Calculations on melt-quenched amorphous C-B-N (18 at.% B and 17 at.% N, balance C, 2.440 g/cm3) with r2SCAN+rVV10 (remark: a learned potential made the glass) yield a modulus of elasticity of 287 GPa, a mean coordination number of 3.12, an average bond distance of 1.457 angstrom, a formation energy E_f of 0.139 eV atom⁻¹ and a pressure P of 4.3 GPa. With r2SCAN+rVV10, we obtain for melt-quenched amorphous SiC0.957N0.217 (2.823 g/cm3) (remark: a learned potential made the glass) a modulus of elasticity of 284 GPa, an average bond distance of 1.873 angstrom, a formation energy E_f of -0.000727 eV atom⁻¹ and a pressure P of -6.7 GPa. Calculations on melt-quenched amorphous B-N-C (32 at.% N and 18 at.% C, balance B, 2.855 g/cm3) with r2SCAN+rVV10 (remark: a learned potential made the glass) yield a modulus of elasticity of 424 GPa, a mean coordination number of 3.69, an average bond distance of 1.559 angstrom, a formation energy E_f of -0.443 eV atom⁻¹ and a pressure P of 6.4 GPa. Calculations on melt-quenched amorphous SiC2.583N0.583 (3.075 g/cm3) with r2SCAN+rVV10 (remark: a learned potential made the glass) yield a modulus of elasticity of 352 GPa, a mean coordination number of 3.60, an average bond distance of 1.666 angstrom, a formation energy E_f of 0.173 eV atom⁻¹ and a pressure P of 11 GPa. Calculations on melt-quenched amorphous SiC0.255N0.564 (2.762 g/cm3) with r2SCAN+rVV10 (remark: a learned potential made the glass) yield a modulus of elasticity of 218 GPa, an average bond distance of 1.923 angstrom, a formation energy E_f of -0.423 eV atom⁻¹ and a pressure P of -3.9 GPa. Calculations on melt-quenched amorphous C-B (35 at.% B, balance C, 3.167 g/cm3) with r2SCAN+rVV10 (remark: a learned potential made the glass) yield a modulus of elasticity of 602 GPa, a mean coordination number of 4.32, an average bond distance of 1.586 angstrom, a formation energy E_f of 0.546 eV atom⁻¹ and a pressure P of 33 GPa. With r2SCAN+rVV10, we obtain for melt-quenched amorphous C:H (47 at.% H, 1.993 g/cm3) (remark: a learned potential made the glass) a modulus of elasticity of 173 GPa, a mean coordination number of 3.54, an average bond distance of 1.486 angstrom, a formation energy E_f of 0.132 eV atom⁻¹ and a pressure P of 16 GPa. Calculations on melt-quenched amorphous Si0.533C0.467:H (25 at.% H, 2.085 g/cm3) with r2SCAN+rVV10 (remark: a learned potential made the glass) yield a modulus of elasticity of 130 GPa, an average bond distance of 1.927 angstrom, a formation energy E_f of 0.117 eV atom⁻¹ and a pressure P of -6.2 GPa.